Simulation summary

the gas-phase dissociative ionization e⁻ + CFCl2Br → CCl2Br + F⁺ + 2 e⁻ | ωB97M-V//ωB97X-D3(BJ) | thermodynamic threshold energy at 0 K: 21.95 eV
dissociation of adsorbed CH into C* and H* on Co(0001) | harmonic transition-state theory on optB88-vdW//rev-vdW-DF2 (remark: the same calculation in rev-vdW-DF2 missed its lab check on barriers) | log10 of the rate constant of the forward reaction in s⁻¹ at 200 °C: 2.7 | log10 of the rate constant of the forward reaction in s⁻¹ at 300 °C: 4.5 | log10 of the rate constant of the forward reaction in s⁻¹ at 400 °C: 5.9 | log10(k_rev/s⁻¹) at 300 °C, per site at unit coverages: 7.0
amorphous InGaZnO4 of low density (5.24 g/cm³), O atom (bonded to 3 In and 1 Ga; 3.91 Å from the defect) at an O vacancy (charge 0; the missing O was bonded to 2 In and 1 Zn; nearest metals In at 1.8 Å, Zn at 2.1 Å, In at 2.5 Å, Ga at 3.1 Å and Ga at 3.6 Å) | LAK on r2SCAN geometries (remark: such values missed their lab check; a learned potential made the glass; the sign means little, as η is near 1) | electric quadrupole coupling constant C_Q of the O-17 nucleus: -2.08 MHz
the reaction OH* → H* + O* on Ru(10-15) precovered with 8.9 O per nm², 1.35 nm² cell | optB88-vdW//rev-vdW-DF2 (remark: the same calculation in rev-vdW-DF2 missed its lab check on clean surfaces' barriers; the barrier may be too high, as the path starts above the reactants' lowest state; the layer rearranges into a higher form than its reference, and a lower one may exist; the search may have missed a lower arrangement of the layer) | change in transition-state energy from the clean surface, with both energies relative to the gas: 1.10 eV